crystal; space group; case; theory; root-mean-square displacement of Ba along one axis at 298 K by r2SCAN [Å]
cubic BaCsP; F-43m; element: Ba; r2SCAN, harmonic; 0.163